Calculations on the reaction Ta-O + HCl → Ta-Cl + H-O of one molecule with one Ta-O bond in amorphous phase of Ta2O5 (single 2.01 Å bond picked for low TS energy, attacked Ta 5-fold coordinated by O, leaving O 3-fold coordinated by Ta with its other bonds at 100° and 141° to this one) with r2SCAN+rVV10 (remark: this method missed its lab check on reaction energies; a learned potential made the glass; the search is unsure in glasses with a metal; the attacked bond doesn't fully break) yield a reaction energy (from the free gas and the empty glass, negative if favourable) of 0.08 eV. Calculations on tetragonal P42/nmc ZrO2 with La and Mo substituting 12.5% and 6.25% of the cations, respectively (stress-free, Zr26La4Mo2O64 SQS supercell, one configuration) with DFT-HSE06 (remark: not checked against measurements; the tetragonal cell is distorted, and is tetragonal only on average) yield a shortest edge of the pseudocubic cell of 5.160 Å, a middle edge of the pseudocubic cell of 5.162 Å and a longest edge of the pseudocubic cell of 5.340 Å. Calculations on Ni in place of one Si atom 4.6 Å below the Si/Ti-terminated C54-TiSi2(131) surface (axes a < b < c) with BEEF-vdW on rescaled rev-vdW-DF2 geometries (remark: the same calculation in rev-vdW-DF2 missed its lab check on pure metals) yield a substitution energy (Ni taken from ferromagnetic solid Ni, Si returned to solid Si) of 1.13 eV. With rev-vdW-DF2, we obtain for SiH3Cl adsorbed on Ni/Si-terminated NiSi(111) precovered with 1.9 Me-amd per nm² (1.54 nm² cell, Me-amd: N,N'-dimethylacetamidinate) (remark: an adsorbed state may be short-lived; the search may have missed a lower arrangement of the layer) a longest Si-H bond length within the adsorbate of 1.49 Å and a Si-Cl bond length within the adsorbate of 2.11 Å. With r2SCAN on r2SCAN+rVV10 geometries, we obtain for a surface Si atom (bonded to O and 3 N, and to O of the adsorbate; 1.9 Å below the adsorbate-free surface's top heavy atom) beside intact adsorbed acetone on amorphous Si2N2O with 1.7 NH2, 3.4 OH and 3.4 NH per nm² (coverage 0.85 per nm²) (remark: one small patch, and a learned potential made the glass; the surface is metastable, as it has a lower form) a Bader charge of Si (ground state) of 3.13 e and a Bader charge of Si (with the core hole, counting its charge) of 3.06 e. With RPBE//r2SCAN+rVV10, we obtain for the reaction O-H* + Ta(NtBu)(NEt2)3 → O-Ta(NtBu)(NEt2)2* + HNEt2 (first ligand exchange) on hydroxylated (001) surface of monoclinic ZrO2, bearing 7.5 bridging OH groups per square nanometre (lateral cell area of 1.07 nm²) (remark: not checked against measurements) an adsorption energy before reaction (negative if bound) of 1.08 eV, a reaction energy (from the separated reactants to the separated products) of 0.29 eV, a reaction energy (from the separated reactants to the separated products, at the best site found) of 0.43 eV, a reaction energy (from the separated reactants to the adsorbed products, before desorption) of 1.51 eV and a desorption energy of the gaseous product of -1.22 eV. With harmonic transition-state theory on RPBE//rev-vdW-DF2, we obtain for decomposition of Si3H8* to SiH3SiH2SiH2* + H* on Ru/Si-terminated RuSi(110) in the CsCl structure type, preloaded with 7.2 Cl/nm² (lateral cell area: 0.97 nm²) (remark: the surface itself rearranges; the layer rearranges into a higher form than its reference, and a lower one may exist; the barrier may be too high, as the path starts above the reactants' lowest state; the saddle has no imaginary mode on a rigid slab; the saddle is mainly another motion than the bond's breaking) a log10 of the backward rate constant in s⁻¹ (300 °C, per site at unit coverages) of 13.1. With r2SCAN+rVV10//rev-vdW-DF2, we obtain for SiHCl3* dissociation to SiCl3* and H* on the Co/Si-terminated CoSi(100) surface at a preadsorbed PF3 coverage of 4.3 nm⁻² (lateral cell area: 1.17 nm²) (remark: the same calculation in rev-vdW-DF2 missed its lab check on clean surfaces' barriers; the slab's lower magnetic state isn't used; the top lies below the separated reactants or products) an energy of the transition state relative to the gas-phase reactant of -0.81 eV. Calculations on the reaction Cu(iPr-amd)* → Cu* + iPr-amd* on Al-terminated θ-CuAl2(001) precovered with 2.7 CH3CH(CH2)CH3 per nm² (1.83 nm² cell, iPr-amd: N,N'-diisopropylacetamidinate) with rev-vdW-DF2 (remark: this method missed its lab check on clean surfaces' barriers; the surface itself rearranges; the layer rearranges into a lower form than its reference; counts from the reactant's rearranged layer; the search may have missed a lower arrangement of the layer) yield an activation barrier from the adsorbed reactant of 0.78 eV. Calculations on the elementary step CHNH2* + * → CHNH* + H* on NiAl(100) with Al termination with RPBE//rev-vdW-DF2 (remark: not checked against measurements) yield a reaction energy (each species adsorbed separately) of -0.83 eV. Calculations on gaseous NbCl5(NCMe) (name: (acetonitrile)pentachloroniobium) with ωB97X-D3(BJ) yield a shortest Nb-Cl distance (center to ligand) of 2.245 Å, a longest Nb-Cl distance (center to ligand) of 2.314 Å, a Nb-N distance of 2.311 Å, a smallest Cl-Nb-Cl angle of 89 degrees, a largest Cl-Nb-Cl angle of 164 degrees and a smallest Cl-Nb-N angle of 82 degrees. Calculations on the etch step CH2F2(g) → CH2F (on 1 Ni and 1 O) + F (on 1 Ni) (CH2F2 breaking its C-F bond) on unpassivated NiO(100) surface (A = 1.38 nm² per surface cell) with transition-state theory on r2SCAN+rVV10 (remark: not checked against measurements; a lower path may exist; no Hubbard U) yield a log10 of the rate of crossing the barrier in s⁻¹ (from the gas at 1 Torr, per free site, 25 °C) of -27.0, a log10 of the rate of crossing the barrier in s⁻¹ (from the gas at 1 Torr, per free site, 250 °C) of -14.6, a log10 of the rate of crossing the barrier in s⁻¹ (from the gas at 1 Torr, per free site, 600 °C) of -7.7, a log10 of the rate constant of crossing the barrier in s⁻¹ (from the adsorbed state, 25 °C) of -23.7, a log10 of the rate constant of crossing the barrier in s⁻¹ (from the adsorbed state, 250 °C) of -8.0 and a log10 of the rate constant of crossing the barrier in s⁻¹ (from the adsorbed state, 600 °C) of 0.4.